{"compound": "4H-SiC", "space_group": "P6₃mc, #186", "system": "As_{Si}–Cl_{C}, hh configuration (C at an h site, Si at an h site), magnetic moment 1 μB in charge state +1 and 0 μB in charge state 0", "method": "hybrid DFT (HSE06)", "remark": "depends on the cell's size; such energies were too low in their lab check", "vertical emission energy if radiative (electron capture at charge +1) [eV]": 0.28, "vertical photoionization energy (electron release from charge 0) [eV]": 1.08, "vertical emission energy if radiative (hole capture at charge 0) [eV]": 2.06, "vertical photoionization energy (hole release from charge +1) [eV]": 2.86}
{"compound": "rutile TiO₂", "space_group": "P4₂/mnm, #136", "system": "Os_{Ti}, net spin moment: 2 μB for charge 0, 1 μB for charge -1", "method": "DD-r²SCAN", "remark": "depends on the cell's size; such values missed their lab check", "vertical emission energy if radiative (electron capture at charge 0) [eV]": 0.10, "vertical photoionization energy (electron release from charge -1) [eV]": 1.30}